Computed values

In experiments on bulk AlAs (zinc blende, F-43m), the band gap is 2.2 eV (300 K). HSE06+D3(BJ) gives a (1 1 0) slab of aluminium arsenide (8.1 Å film) a theoretical band gap of 1.87 eV.
DFT-PBE gives P incorporated on the C sublattice (site 1 of 3) in tetragonal SnSi4C5 [I-4m2, no. 119] (1 in 25) a lattice constant a of 3.207 Å, a lattice constant c of 22.90 Å, a mean distance from the doped site to its 4 nearest neighbours of 2.198 Å and a change in volume per atom of 2.143 %.
MACE-MPA-0 (machine-learned potential) gives triclinic In2Ga6P6SbAs [P1, no. 1] a shear modulus (Hill average) of 35.18 GPa, a Young's modulus (Hill average) of 90.36 GPa, a highest zone-centre vibration of the computed cell of 346.5 cm⁻¹, an energy of mixing from InGa3P3As and InGa3P3Sb in the P1 structure of 2.170 meV/atom, a Poisson's ratio (Hill average) of 0.284 and a Vickers hardness (empirical estimate) of 5.313 GPa.
DFT (LDA) gives a (0 1 0) slab of orthorhombic SnGeO4 [Cmmm, no. 65] (13.1 Å film) (remark: doubtful: it includes the strain energy of another functional's geometry) a surface energy of 1.35 J/m2.
DFT (LDA) gives B substituting for Cu (site 3 of 3) in CuO [P63mc] (1 in 18) a density of states within about 0.4 eV of the Fermi level of 1.022 states/eV per atom, a spin polarisation near the Fermi level of -0.78 %, a net spin moment of the cell of 0.311 μB and a largest spin moment on one atom of 0.032 μB.
DFT-PBEsol gives a neutral C-site vacancy in rhombohedral ZrNbC2 [R-3m, no. 166] (28-atom cell) a density of states within about 0.4 eV of the Fermi level of 0.283 states/eV per atom.
rev-vdW-DF2 gives a sheet of TlGaSeTe [R3m] (1 layer) (remark: doubtful) an ionization energy of 6.29 eV.
DFT-PBE gives a neutral Ga-on-In antisite in Cu2InGaS4 [I-4] (32-atom cell) a mean outward shift of the defect site's first shell of neighbours of -0.136 Å and a largest shift of a host atom of 0.138 Å.